Relaxed structures from a DFT study of Si on C's site at the Si core of the Frank partial of vacancy type in SiC (P63mc)

They can include metastable forms and reference structures, such as a clean host or a free molecule. Learned potentials proposed many of the starting structures, and made any amorphous part.

The defect in the dipole's cell (C359Si361, charge +2), relaxed in r2SCAN:
720
Lattice="15.9459 -19.0004 0.0069 16.0182 19.0004 0.1043 0 0 12.3107" pbc="T T T"
Si 21.262 -10.885 0.047
C 15.929 -9.08 0.034
Si 19.468 -8.438 0.05
C 21.249 -8.994 0.055
Si 24.793 -8.042 0.067
C 19.474 -6.552 0.07
C 14.19 -6.491 0.051
Si 15.975 -5.933 0.067
Si 21.227 -5.874 0.07
C 16.024 -4.063 0.1
C 21.238 -4.01 0.085
C 10.706 -3.707 0.068
Si 17.784 -3.442 0.102
Si 12.545 -3.336 0.101
C 17.862 -1.567 0.135
Si 21.297 -0.93 0.102
C 8.986 2.864 0.122
C 19.467 3.424 0.139
Si 21.214 4.004 0.121
Si 16.017 4.055 0.146
C 10.683 5.603 0.117
Si 7.116 5.746 0.069
C 16 5.928 0.12
C 21.258 5.859 0.104
Si 12.45 6.371 0.118
Si 17.757 6.571 0.112
C 7.123 7.654 0.067
C 12.461 8.25 0.098
C 17.761 8.462 0.091
Si 10.653 8.677 0.089
Si 15.984 9.071 0.092
C 10.657 10.562 0.069
C 12.687 -1.512 0.181
Si 10.977 -0.87 0.233
Si 16.121 -0.937 0.151
C 16.118 0.928 0.183
C 21.208 0.909 0.207
Si 14.381 1.549 0.202
Si 19.488 1.554 0.178
C 14.284 3.408 0.159
Si 10.728 3.744 0.154
C 11.041 0.918 0.292
Si 9.221 1.024 0.399
Si 6.362 0.231 1.228
C 7.996 -3.316 1.411
Si 4.463 -2.307 1.426
C 4.498 -0.358 1.354
Si 0.829 0.318 1.441
C 16.795 -16.758 1.484
C 18.618 -14.202 1.527
C 13.22 -14.055 1.517
Si 15.041 -13.488 1.524
C 15.033 -11.577 1.549
C 9.718 -11.09 1.525
Si 13.279 -10.821 1.542
C 7.939 -8.379 1.506
Si 11.509 -8.143 1.543
C 6.162 -5.671 1.482
Si 7.968 -5.22 1.467
C 2.632 -2.906 1.455
C 23.964 0.798 1.477
C 6.35 2.285 1.484
Si 2.682 2.878 1.479
Si 20.409 -13.518 1.552
C 20.398 -11.588 1.577
Si 18.605 -10.998 1.565
C 18.593 -9.1 1.583
C 13.259 -8.934 1.558
C 23.921 -8.746 1.603
Si 16.825 -8.46 1.579
Si 22.118 -8.3 1.596
C 16.838 -6.572 1.603
C 22.124 -6.422 1.608
C 11.515 -6.265 1.559
Si 18.603 -5.941 1.611
Si 13.335 -5.832 1.592
Si 23.876 -5.687 1.6
C 18.639 -4.067 1.635
C 13.393 -3.985 1.636
C 23.863 -3.836 1.597
Si 15.176 -3.42 1.644
Si 20.386 -3.412 1.634
Si 9.815 -3.009 1.61
C 29.131 -2.973 1.582
Si 25.511 -2.883 1.595
Si 23.955 -1.043 1.568
C 30.928 -0.324 1.562
Si 27.571 0.136 1.571
Si 27.148 2.307 1.608
Si 29.365 3.02 1.62
Si 8.038 3.307 1.635
Si 23.838 3.829 1.578
C 8.025 5.218 1.62
C 23.909 5.662 1.602
Si 25.723 6.026 1.606
Si 9.772 6.095 1.647
Si 20.398 6.515 1.641
C 9.791 7.98 1.63
Si 7.977 8.373 1.608
C 15.116 8.419 1.634
C 20.409 8.394 1.624
Si 23.98 8.738 1.615
Si 13.322 8.933 1.632
Si 18.646 9.077 1.626
C 13.315 10.835 1.612
C 18.638 10.974 1.61
Si 11.506 11.29 1.606
Si 22.196 11.422 1.606
Si 16.856 11.624 1.609
C 11.495 13.212 1.594
C 16.843 13.547 1.591
Si 13.23 14.05 1.59
Si 18.641 14.168 1.584
Si 14.996 16.722 1.57
C 15.271 -1.556 1.689
C 20.475 -1.545 1.666
Si 13.543 -0.917 1.718
Si 18.713 -0.941 1.679
C 18.695 0.925 1.73
Si 22.132 1.479 1.704
Si 16.95 1.561 1.722
C 11.673 3.32 1.704
C 22.081 3.332 1.655
C 16.884 3.436 1.688
Si 13.401 3.988 1.693
Si 18.623 4.057 1.678
C 13.363 5.839 1.661
C 18.63 5.931 1.653
Si 15.115 6.533 1.655
C 9.946 -1.179 1.801
C 13.563 0.924 1.751
Si 11.824 1.506 1.805
C 8.762 -0.069 2.047
C 7.282 -0.56 2.617
Si 7.181 -2.509 2.906
Si 3.583 0.304 2.928
Si 24.877 1.413 2.925
Si 15.924 -16.099 3.049
Si 8.841 -7.84 3.045
C 8.829 -5.946 3.023
Si 5.312 -4.945 3.013
C 5.346 -3.003 2.975
C 1.734 -0.33 2.973
C 3.593 2.236 3.01
Si 5.412 2.908 3.033
C 14.095 -16.716 3.067
C 15.915 -14.178 3.06
Si 17.721 -13.554 3.071
Si 12.381 -13.289 3.068
C 17.713 -11.639 3.098
C 12.377 -11.385 3.078
Si 15.94 -10.97 3.094
Si 21.262 -10.884 3.123
Si 10.628 -10.558 3.069
C 15.93 -9.078 3.111
C 21.249 -8.993 3.129
C 10.595 -8.674 3.076
Si 14.173 -8.367 3.104
Si 19.468 -8.438 3.127
Si 24.794 -8.041 3.141
C 19.476 -6.551 3.146
C 14.191 -6.491 3.129
C 24.798 -6.162 3.138
Si 15.976 -5.933 3.145
Si 10.657 -5.568 3.098
Si 26.517 -5.272 3.135
C 10.706 -3.707 3.146
C 26.496 -3.316 3.128
Si 30.075 0.327 3.131
C 5.382 4.871 3.084
Si 7.116 5.746 3.147
C 7.123 7.655 3.145
C 10.657 10.563 3.146
C 21.299 10.852 3.147
Si 14.174 11.535 3.149
Si 19.533 11.587 3.145
C 14.153 13.475 3.135
C 19.527 13.506 3.127
Si 15.935 14.169 3.129
C 15.915 16.104 3.114
Si 17.741 16.742 3.098
Si 21.228 -5.873 3.15
C 16.025 -4.063 3.177
C 21.244 -4.009 3.166
Si 17.785 -3.441 3.18
Si 12.544 -3.337 3.179
Si 22.977 -3.343 3.155
Si 28.217 -2.437 3.155
C 17.864 -1.567 3.215
C 23.095 -1.48 3.159
Si 16.122 -0.939 3.228
Si 21.332 -0.929 3.221
C 28.192 -0.424 3.177
C 8.985 2.864 3.199
C 24.594 3.169 3.196
C 14.285 3.407 3.235
C 19.487 3.419 3.216
Si 10.728 3.744 3.231
Si 21.237 3.984 3.207
Si 16.02 4.055 3.222
C 26.578 5.312 3.179
C 10.682 5.603 3.194
C 21.266 5.845 3.177
C 16.001 5.928 3.196
Si 23.053 6.35 3.154
Si 12.449 6.371 3.195
Si 17.757 6.57 3.188
C 23.066 8.216 3.154
C 12.461 8.25 3.175
C 17.761 8.461 3.168
Si 10.653 8.677 3.166
Si 21.309 8.966 3.159
Si 15.984 9.071 3.169
C 15.972 10.973 3.151
C 12.686 -1.512 3.258
Si 10.976 -0.87 3.31
C 16.122 0.926 3.258
C 21.371 0.918 3.299
Si 14.383 1.548 3.278
Si 19.57 1.553 3.26
C 11.039 0.917 3.369
Si 26.431 3.47 3.388
Si 9.22 1.024 3.476
Si 6.362 0.231 4.307
C 4.498 -0.358 4.434
C 25.357 0.437 4.437
Si 7.968 -5.219 4.544
C 7.996 -3.315 4.488
C 2.632 -2.906 4.535
Si 4.463 -2.307 4.505
Si 0.828 0.317 4.532
C 16.808 -16.76 4.575
C 18.619 -14.202 4.606
C 13.231 -14.037 4.595
Si 15.036 -13.485 4.605
Si 20.409 -13.517 4.631
C 15.037 -11.572 4.627
C 9.716 -11.072 4.611
Si 18.606 -10.997 4.644
Si 13.282 -10.818 4.623
C 13.26 -8.932 4.636
C 7.938 -8.375 4.585
Si 11.509 -8.141 4.621
C 11.515 -6.263 4.637
C 6.162 -5.67 4.559
Si 24.225 -1.116 4.607
Si 27.26 0.503 4.637
C 6.351 2.285 4.563
Si 2.685 2.878 4.563
C 20.398 -11.588 4.654
C 18.594 -9.099 4.66
C 23.921 -8.746 4.68
Si 16.825 -8.459 4.657
Si 22.114 -8.308 4.675
C 16.839 -6.571 4.68
C 22.116 -6.438 4.686
Si 18.604 -5.941 4.688
Si 13.335 -5.832 4.67
Si 23.865 -5.722 4.685
C 18.64 -4.066 4.713
C 13.393 -3.984 4.713
C 23.85 -3.902 4.683
Si 15.176 -3.42 4.721
Si 20.386 -3.408 4.712
Si 9.815 -3.009 4.688
Si 25.498 -2.983 4.678
C 29.141 -2.987 4.687
C 30.938 -0.327 4.666
C 27.379 2.532 4.741
Si 29.206 3.037 4.698
Si 8.038 3.307 4.712
Si 23.805 3.849 4.73
C 8.025 5.218 4.698
C 23.906 5.679 4.696
C 13.363 5.838 4.737
C 18.63 5.929 4.727
Si 9.772 6.095 4.725
Si 25.722 6.053 4.724
Si 15.114 6.533 4.731
Si 20.399 6.511 4.715
C 9.792 7.98 4.707
Si 7.978 8.373 4.685
C 15.115 8.419 4.711
C 20.409 8.392 4.699
Si 23.978 8.744 4.696
Si 13.321 8.934 4.71
Si 18.646 9.077 4.702
C 13.314 10.835 4.691
C 18.638 10.974 4.687
Si 11.506 11.291 4.683
Si 22.195 11.424 4.684
Si 16.856 11.624 4.687
C 11.494 13.215 4.67
C 16.843 13.547 4.671
Si 13.231 14.049 4.68
Si 18.641 14.169 4.663
Si 14.999 16.724 4.661
C 15.27 -1.557 4.765
C 20.474 -1.542 4.75
Si 13.543 -0.917 4.794
Si 18.717 -0.94 4.756
C 13.562 0.924 4.825
C 18.718 0.927 4.789
Si 16.962 1.561 4.786
C 11.672 3.32 4.78
C 16.887 3.436 4.761
C 22.051 3.366 4.776
Si 13.4 3.987 4.768
Si 18.627 4.055 4.753
C 9.946 -1.179 4.879
Si 11.823 1.506 4.881
Si 22.183 1.522 4.927
C 8.762 -0.069 5.125
C 7.283 -0.56 5.695
Si 24.482 1.284 5.923
Si 7.182 -2.509 5.984
Si 3.581 0.303 6.009
C 14.051 -16.698 6.112
Si 15.889 -16.099 6.113
C 15.912 -14.176 6.137
Si 17.716 -13.556 6.149
Si 12.376 -13.288 6.14
Si 8.842 -7.837 6.123
C 8.829 -5.943 6.101
Si 5.312 -4.945 6.091
C 5.347 -3.003 6.053
C 1.734 -0.332 6.056
C 3.595 2.235 6.091
Si 5.412 2.908 6.112
C 17.713 -11.639 6.176
C 12.375 -11.381 6.156
Si 15.94 -10.97 6.172
Si 21.261 -10.886 6.202
Si 10.631 -10.551 6.151
C 15.93 -9.077 6.189
C 21.248 -8.998 6.208
C 10.596 -8.668 6.156
Si 14.174 -8.366 6.183
Si 19.469 -8.437 6.205
Si 24.795 -8.048 6.222
C 14.191 -6.49 6.206
C 19.477 -6.548 6.224
C 24.8 -6.175 6.221
Si 15.976 -5.932 6.222
Si 21.231 -5.869 6.227
Si 10.658 -5.567 6.175
Si 26.52 -5.279 6.219
C 21.251 -3.997 6.241
C 10.706 -3.706 6.223
Si 22.989 -3.32 6.213
C 26.495 -3.339 6.213
Si 28.172 -2.367 6.203
C 23.16 -1.41 6.186
C 28.092 -0.28 6.17
Si 29.989 0.349 6.192
C 24.689 3.102 6.195
C 5.382 4.87 6.162
C 26.59 5.258 6.234
Si 7.116 5.746 6.225
Si 23.045 6.357 6.236
C 7.123 7.654 6.222
C 23.061 8.222 6.234
C 17.76 8.462 6.244
Si 10.655 8.675 6.244
Si 21.306 8.968 6.236
Si 15.984 9.071 6.246
C 10.66 10.559 6.224
C 21.297 10.854 6.224
C 15.972 10.973 6.229
Si 14.174 11.534 6.229
Si 19.533 11.587 6.223
C 14.154 13.472 6.218
C 19.528 13.506 6.204
Si 15.935 14.171 6.21
C 15.916 16.103 6.198
Si 17.741 16.741 6.179
C 16.025 -4.062 6.254
Si 17.785 -3.441 6.256
Si 12.545 -3.336 6.256
C 17.862 -1.567 6.289
C 12.686 -1.512 6.335
Si 16.122 -0.938 6.303
Si 21.35 -0.915 6.287
C 16.124 0.928 6.324
Si 14.384 1.548 6.349
Si 19.531 1.553 6.349
C 8.986 2.864 6.276
Si 26.538 3.338 6.261
C 14.283 3.407 6.31
C 19.466 3.423 6.302
Si 10.728 3.744 6.308
Si 21.208 4.003 6.3
Si 16.016 4.054 6.296
C 10.682 5.603 6.271
C 15.999 5.927 6.271
C 21.254 5.86 6.261
Si 12.45 6.37 6.272
Si 17.754 6.571 6.263
C 12.462 8.248 6.252
Si 10.976 -0.87 6.387
C 11.039 0.918 6.445
C 21.276 0.917 6.413
Si 9.221 1.024 6.553
Si 6.363 0.23 7.385
C 4.5 -0.359 7.512
C 25.254 0.461 7.528
C 16.788 -16.759 7.642
C 6.163 -5.67 7.637
Si 7.968 -5.218 7.622
C 7.997 -3.315 7.566
C 2.635 -2.907 7.612
Si 4.464 -2.308 7.583
Si 0.802 0.318 7.601
C 6.352 2.284 7.641
Si 2.674 2.876 7.636
C 18.616 -14.203 7.683
C 13.225 -14.041 7.67
Si 15.029 -13.489 7.68
Si 20.407 -13.519 7.708
C 15.035 -11.574 7.704
C 20.397 -11.59 7.733
C 9.718 -11.088 7.682
Si 18.605 -10.998 7.721
Si 13.281 -10.819 7.7
C 18.593 -9.099 7.738
C 13.26 -8.931 7.715
Si 16.825 -8.459 7.735
C 7.94 -8.374 7.661
Si 11.511 -8.138 7.699
C 11.516 -6.261 7.715
Si 13.335 -5.831 7.748
C 29.117 -2.948 7.742
Si 24.222 -1.11 7.704
C 30.9 -0.316 7.725
Si 27.184 0.529 7.673
C 27.361 2.517 7.748
Si 23.848 3.811 7.745
C 16.845 13.546 7.748
Si 13.222 14.066 7.748
Si 18.642 14.168 7.74
Si 14.981 16.74 7.73
C 23.92 -8.75 7.758
Si 22.114 -8.309 7.752
C 16.839 -6.571 7.758
C 22.114 -6.438 7.763
Si 18.604 -5.94 7.766
Si 23.861 -5.716 7.757
C 18.64 -4.066 7.789
C 13.393 -3.984 7.791
C 23.841 -3.89 7.753
Si 15.175 -3.42 7.798
Si 20.387 -3.408 7.786
Si 9.816 -3.009 7.766
Si 25.495 -2.98 7.754
C 15.268 -1.556 7.84
C 20.481 -1.546 7.815
Si 18.716 -0.941 7.828
Si 29.188 3.026 7.755
Si 8.039 3.307 7.79
C 16.871 3.437 7.838
C 22.065 3.368 7.833
Si 13.4 3.987 7.846
Si 18.606 4.061 7.829
C 8.026 5.217 7.776
C 23.913 5.657 7.753
C 13.363 5.838 7.815
C 18.62 5.935 7.805
Si 25.734 6.02 7.771
Si 9.773 6.094 7.803
Si 15.115 6.532 7.809
Si 20.386 6.525 7.791
C 9.792 7.979 7.785
Si 7.978 8.37 7.763
C 15.117 8.418 7.789
C 20.403 8.402 7.776
Si 23.981 8.744 7.77
Si 13.322 8.931 7.788
Si 18.642 9.08 7.78
C 13.315 10.83 7.768
C 18.636 10.976 7.765
Si 11.508 11.288 7.762
Si 22.196 11.424 7.761
Si 16.855 11.624 7.764
C 11.496 13.208 7.751
Si 13.542 -0.916 7.871
C 13.563 0.925 7.899
C 18.678 0.924 7.87
Si 16.94 1.561 7.865
C 11.672 3.32 7.858
C 9.947 -1.178 7.957
Si 11.823 1.506 7.957
Si 22.136 1.524 7.999
C 8.763 -0.069 8.203
C 7.284 -0.56 8.773
Si 24.44 1.277 9.012
C 5.348 -3.003 9.131
Si 7.182 -2.509 9.061
C 1.728 -0.332 9.123
Si 3.579 0.303 9.082
C 14.039 -16.7 9.183
Si 15.88 -16.101 9.182
C 15.908 -14.179 9.214
Si 17.713 -13.558 9.225
Si 12.369 -13.294 9.209
C 12.373 -11.385 9.234
Si 15.938 -10.971 9.248
Si 10.629 -10.554 9.22
C 10.596 -8.67 9.23
Si 8.842 -7.838 9.2
C 8.83 -5.944 9.179
Si 5.313 -4.945 9.169
C 28.04 -0.277 9.239
C 3.593 2.234 9.163
Si 5.411 2.907 9.187
C 5.381 4.87 9.24
C 17.712 -11.641 9.253
Si 21.261 -10.887 9.28
C 15.93 -9.078 9.267
C 21.248 -8.998 9.286
Si 14.173 -8.367 9.261
Si 19.468 -8.438 9.282
Si 24.794 -8.048 9.297
C 14.19 -6.491 9.285
C 19.475 -6.549 9.302
C 24.798 -6.175 9.293
Si 15.975 -5.933 9.3
Si 21.229 -5.871 9.303
Si 10.658 -5.567 9.254
Si 26.517 -5.28 9.295
C 16.023 -4.063 9.332
C 21.246 -4.002 9.318
C 10.707 -3.706 9.301
Si 17.783 -3.442 9.332
Si 12.545 -3.336 9.334
Si 22.981 -3.323 9.289
C 26.489 -3.343 9.292
Si 28.157 -2.361 9.272
C 23.14 -1.416 9.266
Si 29.96 0.35 9.254
C 24.671 3.098 9.259
Si 26.522 3.329 9.252
Si 21.192 4.018 9.346
C 26.584 5.251 9.3
C 10.683 5.602 9.349
Si 7.116 5.745 9.302
C 21.248 5.871 9.325
Si 23.042 6.359 9.289
Si 17.753 6.573 9.343
C 7.123 7.653 9.3
C 12.462 8.248 9.331
C 23.06 8.224 9.302
C 17.76 8.463 9.324
Si 10.655 8.675 9.322
Si 21.305 8.969 9.311
Si 15.983 9.071 9.324
C 10.659 10.559 9.303
C 21.297 10.854 9.302
C 15.972 10.973 9.306
Si 14.174 11.534 9.301
Si 19.533 11.588 9.301
C 14.153 13.472 9.282
C 19.528 13.506 9.282
Si 15.934 14.171 9.281
C 15.912 16.104 9.263
Si 17.738 16.741 9.251
C 17.856 -1.568 9.361
C 12.688 -1.511 9.414
Si 16.117 -0.937 9.379
Si 21.334 -0.919 9.358
C 16.11 0.928 9.406
Si 14.376 1.549 9.43
Si 19.493 1.555 9.416
C 8.986 2.864 9.355
C 14.28 3.408 9.39
C 19.453 3.426 9.365
Si 10.729 3.743 9.386
Si 16.013 4.056 9.377
C 15.998 5.928 9.352
Si 12.45 6.369 9.351
Si 10.977 -0.87 9.466
C 11.042 0.918 9.524
C 21.225 0.913 9.472
Si 9.222 1.024 9.631
Si 6.362 0.231 10.461
C 7.997 -3.315 10.644
C 4.498 -0.359 10.587
C 16.795 -16.761 10.709
C 13.221 -14.047 10.746
C 7.938 -8.377 10.739
C 6.163 -5.67 10.715
Si 7.968 -5.219 10.7
C 2.632 -2.906 10.687
Si 4.463 -2.308 10.659
Si 0.815 0.316 10.668
C 25.214 0.459 10.681
Si 27.148 0.521 10.749
C 6.351 2.284 10.717
Si 2.679 2.877 10.708
C 18.616 -14.203 10.76
Si 15.027 -13.491 10.754
Si 20.408 -13.518 10.785
C 15.033 -11.577 10.781
C 20.397 -11.589 10.811
C 9.714 -11.077 10.752
Si 18.605 -10.998 10.798
Si 13.279 -10.824 10.776
C 18.593 -9.1 10.816
C 13.259 -8.935 10.793
C 23.921 -8.747 10.837
Si 16.824 -8.461 10.812
Si 22.113 -8.309 10.829
Si 11.509 -8.142 10.776
C 16.837 -6.573 10.836
C 22.113 -6.44 10.84
C 11.515 -6.264 10.793
Si 18.602 -5.943 10.844
Si 13.335 -5.832 10.825
Si 23.861 -5.722 10.829
C 23.84 -3.902 10.825
Si 9.816 -3.009 10.844
Si 25.486 -2.981 10.826
C 29.13 -2.982 10.795
Si 24.191 -1.122 10.792
C 30.908 -0.327 10.78
C 27.348 2.517 10.76
Si 29.178 3.027 10.816
Si 23.788 3.852 10.767
C 23.899 5.682 10.812
Si 25.72 6.042 10.822
Si 7.978 8.372 10.841
Si 23.978 8.742 10.844
C 13.314 10.834 10.844
C 18.637 10.975 10.843
Si 11.505 11.29 10.84
Si 22.195 11.423 10.839
Si 16.855 11.624 10.841
C 11.492 13.213 10.831
C 16.843 13.547 10.823
Si 13.227 14.051 10.814
Si 18.641 14.168 10.816
Si 14.987 16.724 10.796
C 18.634 -4.07 10.867
C 13.393 -3.984 10.869
Si 15.176 -3.42 10.877
Si 20.379 -3.415 10.861
C 15.271 -1.555 10.92
C 20.453 -1.554 10.879
Si 18.699 -0.94 10.901
C 18.661 0.927 10.947
Si 16.93 1.562 10.944
Si 8.038 3.307 10.868
C 11.672 3.32 10.937
C 16.875 3.438 10.918
C 22.017 3.396 10.874
Si 13.4 3.987 10.926
Si 18.614 4.061 10.908
C 8.026 5.217 10.854
C 13.363 5.838 10.895
C 18.625 5.934 10.884
Si 9.772 6.094 10.88
Si 15.114 6.533 10.888
Si 20.393 6.519 10.871
C 9.792 7.979 10.863
C 15.116 8.418 10.868
C 20.407 8.398 10.856
Si 13.322 8.933 10.865
Si 18.644 9.078 10.859
C 9.947 -1.178 11.034
Si 13.544 -0.916 10.95
C 13.564 0.925 10.983
Si 11.824 1.506 11.038
Si 22.062 1.552 11.011
C 8.763 -0.069 11.28
C 7.283 -0.56 11.85
Si 24.233 1.373 11.988
Si 7.182 -2.509 12.139
Si 26.391 3.414 12.147
C 14.066 -16.714 12.238
Si 15.911 -16.1 12.249
Si 5.312 -4.946 12.247
C 5.346 -3.003 12.208
C 28.103 -0.425 12.248
C 1.73 -0.331 12.198
Si 3.581 0.303 12.158
C 3.592 2.235 12.24
C 15.91 -14.18 12.289
Si 17.718 -13.556 12.302
Si 12.365 -13.303 12.279
C 17.712 -11.641 12.331
C 12.373 -11.393 12.313
Si 15.938 -10.972 12.323
Si 10.627 -10.56 12.298
C 10.595 -8.675 12.309
Si 14.173 -8.367 12.337
Si 8.841 -7.841 12.278
C 8.829 -5.946 12.257
Si 10.658 -5.568 12.331
Si 28.196 -2.436 12.321
C 23.076 -1.473 12.308
Si 30.046 0.334 12.32
Si 5.411 2.908 12.265
C 24.584 3.155 12.271
C 5.382 4.87 12.317
C 15.913 16.103 12.34
Si 17.74 16.741 12.328
C 24.796 -6.164 12.374
Si 26.513 -5.274 12.377
Si 22.968 -3.339 12.352
C 26.486 -3.322 12.37
C 26.567 5.284 12.355
Si 23.049 6.35 12.374
C 23.065 8.217 12.384
Si 21.308 8.965 12.392
C 21.298 10.852 12.38
C 15.972 10.973 12.384
Si 14.174 11.535 12.379
Si 19.533 11.587 12.378
C 14.152 13.474 12.361
C 19.527 13.506 12.359
Si 15.935 14.169 12.359
